Computed values

HSE gives the point defect $\mathrm{Pb_{Ir}}$ in a sheet of IrSF (1 of 12 replaced) a computed largest eigenvalue gap in the neighborhood of the Fermi level of 1.628 eV, a total spin magnetic moment of the cell of 1 μB and a maximum spin magnetic moment on a single atom of 0.246 μB.

HISS gives ordered ZnS$_{0.25}$Te$_{0.75}$ in R3m a computed largest eigenvalue gap in the neighborhood of the Fermi level of 1.773 eV and a computed electronic gap between occupied and empty levels of 1.773 eV.

HSE predicts that Pb substituting for Ga in GaAl3Sb4 in Pm (1 in 4) has a computed largest eigenvalue gap in the neighborhood of the Fermi level of 0.590 eV and a computed electronic gap between occupied and empty levels of 0.000 eV.

evGW0@r2SCAN gives Cd substituting for Zn (site 2 of 4) in Zn8S7Se in P-4m2 (12.5% Cd) a computed largest eigenvalue gap in the neighborhood of the Fermi level of 3.107 eV and a computed electronic gap between occupied and empty levels of 3.107 eV.